{"compound": "MgPd8", "space_group": "I4/mmm, no. 139", "system": "(1 1 0) surface plane, 11.7 Å slab", "method": "EAM (force field)", "surface formation energy [J/m2]": 1.8}
{"compound": "Nb3WMo2", "space_group": "Cmmm, no. 65", "system": "(1 0 0) surface plane, 9.0 Å slab", "method": "r2SCAN", "remark": "doubtful: the cells may differ in a second way, such as a distortion that only some of them made, so their differences needn't come from the stated change", "surface formation energy [J/m2]": 2.7}
{"compound": "ZrTiCoPd", "system": "(110) film, about 8 Å thick (on the ordered crystal's own axes), with Fe for the outermost Co", "method": "HSE06", "N(E) within ~0.2 eV of E_F [states/eV per atom]": 0.489}
{"compound": "Ta4Ru", "space_group": "I4/m, no. 87", "system": "(1 1 0) surface plane, 10.2 Å slab", "method": "r2SCAN+D3(BJ)-ATM", "N(E) within ~0.2 eV of E_F [states/eV per atom]": 0.986}
{"compound": "InFeB2O6", "space_group": "R-3, no. 148", "system": "Mg_In defect, 1/7 substitution", "method": "TM", "remark": "not the ground state; doubtful: it includes the strain energy of another functional's geometry", "energy of substitution [eV]": -2.6}
{"compound": "Ti3TaCoAl5", "space_group": "P4mm, no. 99", "system": "(1 1 0) surface plane, 5.9 Å slab", "method": "r2SCAN", "remark": "doubtful: the cells may be in different spin or electronic states, so their differences needn't come from the stated change", "N(E) within ~0.2 eV of E_F [states/eV per atom]": 0.869}
{"compound": "HfCuAl2", "space_group": "P4/mmm, no. 123", "system": "Zr_Hf defect, 1/8 substitution", "method": "optB88-vdW", "N(E) within ~0.4 eV of E_F [states/eV per atom]": 0.368}
{"compound": "K3Ta2PbO9", "space_group": "P-3m1, no. 164", "system": "Ba_K defect (site 1 of 2), 1/6 substitution", "method": "LDA", "N(E) within ~0.4 eV of E_F [states/eV per atom]": 0.366}